Computed values

When Al7Ta6 (R-3m, no. 166) is calculated with r2SCAN meta-GGA, the density of states within about 0.4 eV of the Fermi level is 0.566 states/eV per atom. We ran GGA-PBEsol on Al6Ag5 (C2/m, no. 12) and found that its density of states within about 0.4 eV of the Fermi level is 0.298 states/eV per atom, its shear modulus (Hill average) is 43.06 GPa, its Young's modulus (Hill average) is 113.4 GPa, its Poisson's ratio (Hill average) is 0.316, its longitudinal speed of sound in a polycrystal is 4.959 km/s and its transverse speed of sound in a polycrystal is 2.570 km/s. We ran HSE06 hybrid DFT on an Al dopant on a Zn site (site 1 of 2) in BiZn2Au10 (P-1, no. 2) (1 of 4 replaced) and found that its density of states within about 0.4 eV of the Fermi level is 0.270 states/eV per atom. We ran HSE06 hybrid DFT on In substituting for Hf in Hf3Zn3N (Fd-3m) (1 in 12) and found that its density of states within about 0.4 eV of the Fermi level is 0.442 states/eV per atom. When a neutral Bi monovacancy in Bi2Ca4Sb (I-42d, no. 122) (periodic cell with 28 atoms) is calculated with GGA-PBEsol, the density of states within about 0.4 eV of the Fermi level is 0.369 states/eV per atom. We ran r2SCAN+rVV10 on a Cu dopant on a Ni site (site 3 of 4) in Ni8Y3Ca (Cm, no. 8) (1 of 24 replaced) and found that its density of states within about 0.4 eV of the Fermi level is 0.725 states/eV per atom. We ran r2SCAN meta-GGA on an In dopant on a Sn site in Sn2Zn3Au2 (P63/mmc, no. 194) (1 of 12 replaced) and found that its density of states within about 0.4 eV of the Fermi level is 0.296 states/eV per atom. We ran PBEsol+SOC on NpS2 (P4/nmm, no. 129) and found that its density of states within about 0.4 eV of the Fermi level is 1.702 states/eV per atom, its largest spin moment on one atom is 3.104 μB and its largest orbital moment on one atom, in size is 2.696 μB. We ran optPBE-vdW on a Ti dopant on a Zr site in Al3PdZr2 (R-3m, no. 166) (1 of 8 replaced) and found that its density of states within about 0.4 eV of the Fermi level is 0.902 states/eV per atom. When CrZn6 (I4/mmm) is calculated with HSEsol, the density of states within about 0.4 eV of the Fermi level is 0.272 states/eV per atom and the largest spin moment on one atom is 3.342 μB. When Sc2C (P-3m1, no. 164) is calculated with vdW-DF-cx, the density of states within about 0.4 eV of the Fermi level is 0.843 states/eV per atom. We ran HSE06 hybrid DFT on a Pd dopant on a Pt site in AuPt2Sc3 (P4/mmm, no. 123) (1 of 8 replaced) and found that its density of states within about 0.4 eV of the Fermi level is 0.454 states/eV per atom.